First-principles data

gaseous Pd(NH2)(hfac), name: amido(hexafluoroacetylacetonato)palladium
functional: PBE0-D3(BJ)//ωB97X-D3(BJ)
electronic energy of the triplet relative to the singlet: 0.28 eV